DFT results

Cu2BiSbS2Cl4 in Amm2 by PBEsol (remark: doubtful) → directional harmonic mean hole mass ⟨1/mh*⟩⁻¹ 1.023 m_0